1. aqueous reaction CH3COOH + In(OH)2(AsH2)(H2O) → In(OH)2(OC(O)(CH3))(H2O) + AsH3, 1 mol dm⁻³ in pure water, undissociated forms, no explicit solvent: r2SCAN-D4/SMD//B3LYP-D4 (remark: checked against only a few measurements) Gibbs energy of reaction at 25 °C 15.8 kJ/mol
2. bare Cu(111), reaction Hf(NMe2)4 → C8H23HfN4* + H* (by C-H scission; Hf(NMe2)4 = tetrakis(dimethylamido)hafnium) at a full inhibitor layer of 1,3-dimethylimidazol-2-ylidene (bound by IMe → C5H7N2* + ½ H2; 3.4 per nm²), 1.48 nm² cell: r2SCAN+rVV10 (remark: its electronic state is in doubt; the inhibitors move aside, over an unknown barrier) reacting C-H distance at the transition state 2.06 Å, reacting H-Cu distance at the transition state 1.79 Å, reacting C-Cu distance at the transition state 3.33 Å
3. amorphous SiO2 with 4.1 Si-CH3 per nm², reaction aniline → NHPh* + H* (by N-H scission, opening one of the surface's Si-O bonds), 1.45 nm² cell, gas at 10 Pa: transition-state theory on HSE06-D3(BJ)//r2SCAN+rVV10 (remark: r2SCAN+rVV10 missed its lab check on sticking probabilities; may include the release of crowding strain; one patch of a glass that a learned potential made; the saddle covers only part of the step; the slab may have a lower form) Arrhenius activation energy of the reaction from the adsorbed state (250 °C) 1.14 eV, log10 of the rate constant of the reaction from the adsorbed state in s⁻¹ (250 °C) 0.6, log10 of the reverse rate constant in s⁻¹ (250 °C) 5.0, log10 of the forward rate per site in s⁻¹, ignoring the reverse reaction (250 °C) -4.1
4. CHC/Ir(111), surface cell area 1.03 nm²: optB88-vdW//rev-vdW-DF2 (remark: the surface itself rearranges; at best metastable in rev-vdW-DF2; lies above a mixture of thinner and denser layers in rev-vdW-DF2) mean formation energy per adsorbate (7.8 per nm², against CH4(g) and H2(g)) 3.40 eV